With DFT (LDA), we obtain for trigonal B1 In1 N1 Sb1 (P3m1) (+2.4% biaxial strain in the (0001) plane, other dimensions held) a N(E) within ~0.2 eV of E_F of 0.134 states/eV per atom, a strain energy per atom of 13.68 meV/atom and an avg. in-plane stress (+ = tension) of 5.503 GPa. Calculations on Na8Ag6Ni2O9 (P-3) with DFT (r2SCAN) yield a maximum local spin moment of 1.640 μB. With DFT (r2SCAN), we obtain for NiAs-type SnCu (+0.5% uniaxial strain along [0001]) a theoretical electronic band gap of 0.00 eV. With DFT-PBEsol, we obtain for monoclinic Pb2 S3 Se3 Sn4 (P2/m) (+1.6% biaxial strain in the (001) plane) a longest Sn–X distance (X = first-shell neighbor) of 2.949 Å and a (001) out-of-plane strain of -1.723 %.